Calculated properties

crystal & symmetry & method & result \\
\hline
MgAgSn & F-43m & r2SCAN+SOC & D(E) averaged from about 0.2 eV below to about 0.2 eV above E_F 0.346 states/eV per atom; average Fermi velocity 9.908 10⁵ m/s \\
titanium monosilicide (TiSi) & #123 & LDA & D(E) averaged from about 0.2 eV below to about 0.2 eV above E_F 1.043 states/eV per atom \\
Y2Cu2Ga & #65 & HSE06 & D(E) averaged from about 0.2 eV below to about 0.2 eV above E_F 0.461 states/eV per atom \\
TaTiW8 & #2 & PBEsol & D(E) averaged from about 0.2 eV below to about 0.2 eV above E_F 0.456 states/eV per atom \\
TiPt2Ge3 & Pm & r²SCAN & D(E) averaged from about 0.2 eV below to about 0.2 eV above E_F 0.477 states/eV per atom; Drude plasma energy ħω_p averaged over directions 3.713 eV; mean ρ_0 × λ over crystal directions 16.14 10⁻¹⁶ Ω m² \\
Ir5Ni & #123 & AM05 & D(E) averaged from about 0.2 eV below to about 0.2 eV above E_F 1.049 states/eV per atom \\
Pt2Te & #194 & PBEsol & D(E) averaged from about 0.2 eV below to about 0.2 eV above E_F 0.484 states/eV per atom; Drude plasma energy ħω_p averaged over directions 6.121 eV; ω_p (basal plane) 5.784 eV; Drude plasma energy ħω_p along the c axis 6.744 eV; mean ρ_0 × λ over crystal directions 10.33 10⁻¹⁶ Ω m²; basal-plane ρλ 11.62 10⁻¹⁶ Ω m² \\
ordered BaGa1.5Al0.5 & #8 & PBEsol & D(E) averaged from about 0.2 eV below to about 0.2 eV above E_F 0.503 states/eV per atom; Drude plasma energy ħω_p averaged over directions 3.360 eV; mean ρ_0 × λ over crystal directions 21.66 10⁻¹⁶ Ω m² \\